crystal; space group; functional; remark; result
Sn₂Tc₆Sb₃As₉; C2; HSE06; -; calculated bandgap 1.05 eV
BiIn₃Li; P4mm; r²SCAN+rVV10; -; formation energy per atom -0.15 eV per atom
AlMoNb₂Zr₂; Cmcm; r2SCAN; -; volume per atom 19.0 Å³/atom
Hg3(BF4)F; C2; optB86b-vdW; -; volume per atom 21.4 Å³/atom
Sc₂TeO₆; P312; HSE06; -; magnetic moment per atom 0.00 μB/atom
CaTiN2; Pmmn; r2SCAN; -; magnetic moment per atom 0.00 μB/atom
Rb3LuGe3O9; Pna21; r2SCAN; without LO-TO splitting; maximum zone-center phonon frequency (no LO-TO splitting) 869 1/cm
NiBaSi₃; I4mm; phonons alone in r²SCAN, at 300 K; -; electron MFP at 300 K from r²SCAN 6.2 nm
RbHTe; Pmc2₁; DD-RSH-CAM with spin-orbit coupling; -; calculated bandgap 3.54 eV
SbO₅P; C2/c; HSE06; -; calculated min. direct gap 4.94 eV
HgReO4; P-1; r²SCAN+rVV10; -; "mh* along the heaviest direction 2.16 mₑ; energy separation between the highest and second-highest valence bands at the VBM k-point 1.34 eV; minimum energy separation to the next conduction band for states near the CBM 0.43 eV; minimum VB1–VB2 splitting over states near the VBM 1.20 eV; energy separation between the CBM and the opposite-spin conduction band edge 0.00 eV; absolute VBM offset between spin channels 0.00 eV"
SnCaNa₅Sb; R3m; r²SCAN+rVV10; -; decomposition energy ΔEd (compound minus competing phases) 11 meV per atom
Ni₂Dy₂As; P6₃/mmc; r2SCAN; -; volume per atom 19.8 Å³/atom
HfGa₃N₄; P3m1; r2SCAN; -; "calculated density 7.83 g/cm³; decomposition energy ΔEd (compound minus competing phases) 239 meV per atom; E_coh 5.00 eV per atom; electronic density of states at the Fermi level N(EF) 0.22 per eV per atom"
Y3Pd4Ag4Sb4; P-43m; a learned potential, Reuss's bound at 300 K, on a structure that the potential relaxed and DFT didn't; -; Reuss-averaged bulk modulus BR at 300 K (ML potential) 96.4 GPa
CrNi₂LiO₄; Cmmm; r²SCAN+U; -; "calculated density 5.56 g/cm³; decomposition energy ΔEd (compound minus competing phases) 3 meV per atom"
TlCl; Pm-3m; the Wannier-Mott model (on r²SCAN's masses and permittivity); -; "exciton radius in the hydrogenic Wannier-Mott model 17.8 Å; exciton binding energy in the hydrogenic Wannier model 0.079 eV"
LiNiRuGe; P42/mmc; r2SCAN; -; magnetic moment per atom 0.00 μB/atom
KBrF₂; R-3m; HSE06, of the electrons alone, at long wavelengths; -; "double refraction 0.202; refr. index 1.434"
SnPbAg₂Te₃; Pnma; derived from perturbation theory for the dielectric response (r²SCAN); -; "mean Born dynamical charge on Pb 5.22 e; highest principal index of refraction 5.05"
Ni₂Y; I4/mmm; PBE; -; formation energy per atom -0.38 eV per atom
KF₃; R-3m; r2SCAN; -; "pressure coefficient of the mean refractive index 17.63 10⁻³ per GPa; maximum stress-optic constant C 25.23 per TPa; maximum acousto-optical figure of merit n⁶p²/(ρv³) for longitudinal sound waves 22.66 10⁻¹⁵ s³/kg; maximum n⁷p²/(ρv) for Brillouin scattering 548.9 10⁻⁹ m² s/kg"
GaVHfC; P-6m2; PBE; -; magnetic moment per atom 0.00 μB/atom
MgRhSb; F-43m; isotropic Eliashberg theory in PBEsol; -; isotropic Migdal–Eliashberg critical temperature 0.6 K